We ran r2SCAN on tetragonal SrCo$_{4}$Al$_{2}$Ge$_{2}$ [P4/mmm] and found that its total magnetic moment per atom is 0.0 μ_B/atom.

When orthorhombic SrNiO(BO$_{3}$) [Pnma] is calculated with r²SCAN+U (remark: the magnetic order is undecided), the total magnetic moment per atom is 0.1 μ_B/atom.

When orthorhombic CoV$_{2}$N$_{3}$ [Amm2] is calculated with PBEsol, the total magnetic moment per atom is 0.2 μ_B/atom.

We ran r²SCAN+U on triclinic Bi$_{2}$Fe$_{2}$O$_{7}$ [P1] (remark: the magnetic order is undecided) and found that its total magnetic moment per atom is 0.7 μ_B/atom.

When Zr3O7 [Pc] is calculated with r²SCAN+rVV10, the total magnetic moment per atom is 0.0 μ_B/atom.

We ran r2SCAN on orthorhombic LaGaHf$_{2}$O$_{6}$ [Pmc2$_{1}$] and found that its total magnetic moment per atom is 0.0 μ_B/atom.

We ran HSE06 on orthorhombic YMoO$_{3}$ [Pnma] and found that its total magnetic moment per atom is 0.0 μ_B/atom.

We ran r²SCAN+rVV10 on cubic HgReO$_{3}$ [Pm$\bar{3}$m] and found that its total magnetic moment per atom is 0.0 μ_B/atom.

We ran r²SCAN+rVV10 on orthorhombic AgGa$_{2}$As [Cmc2$_{1}$] and found that its total magnetic moment per atom is 0.0 μ_B/atom.

When trigonal TiW$_{2}$O$_{6}$ [P3m1] is calculated with r²SCAN+U, the total magnetic moment per atom is 0.0 μ_B/atom.

We ran r²SCAN+rVV10 on tetragonal HgSnAs$_{2}$ [I$\bar{4}$2d] and found that its total magnetic moment per atom is 0.0 μ_B/atom.

We ran r²SCAN+rVV10 on ScAs3Se6 [R3] and found that its total magnetic moment per atom is 0.0 μ_B/atom.